According to DD-r²SCANH with spin-orbit coupling, NaLi₂AlAs₂ [No. 122] has a calculated band gap of 2.39 eV.
At the r²SCAN+rVV10 with independent particles and HSE06's gap, at long wavelengths level, Sr₂Sb₂O₂S₃ [No. 12] shows a long-wave birefringence by independent particles of 1.011 and a long-wave refractive index by independent particles of 2.88.
According to r²SCAN+rVV10, K3V5O14 [P31m] has a density of 3.14 g/cm³, an energy above competing phases of -8 meV/atom and a cohesive energy of 5.63 eV/atom.
According to DFT (r2SCAN), Na₂LiBiO₄ [No. 13] has a shear modulus of 46 GPa and a Young's modulus of 114 GPa.
According to DFT (r2SCAN), CsAu₂Zn [No. 166] has a density of 8.29 g/cm³, an energy above competing phases of 49 meV/atom, a cohesive energy of 2.54 eV/atom and a states at Fermi level of 0.27 per eV per atom.
At the r²SCAN, of the electrons alone, at long wavelengths level, HgGaAlSe₄ [No. 82] shows a birefringence of 0.048 and a refractive index of 2.675.
At the DFT (r2SCAN) level, Zr₂PtGa₂ [No. 127] shows a calculated band gap of 0.00 eV.
According to DFT-PBEsol, Pd2As [Fm-3m] has a calculated band gap of 0.00 eV. In experiments on Pd2As (Fe2P type (C22), P-62m), the band gap is 0 eV (a metal, no gap).
At the DFT-PBEsol level, CaLaN2H [R3m] shows a density of 4.97 g/cm³.
According to DFT (r2SCAN), BaPt₂Cd₂ [No. 139] has a share of sunlight that a flat surface absorbs of 45 %, a plasmonic quality −ε1/ε2 at 633 nm of 0.00, a reflectance at 633 nm of 49 %, a transmittance of daylight through a film 10 nm thick of 30 %, a contrast of the reflectance between polarisations at 633 nm of 16 points and a mean ε2 of the transitions between bands from 800 to 2500 nm of 22.9.
At the DFT (r2SCAN) level, Li4P [P-6m2] shows a volume of 16.6 Å³/atom.
At the r²SCAN+rVV10 level, Hf3PdN [Cmcm] shows a width of the hyperbolic range of photon energy of 0.00 eV, a chroma C* of 5, a lightness L* of 78, a redness a* of 0.00, a yellowness b* of 5 and a least plasma energy over polarisations of 2.88 eV.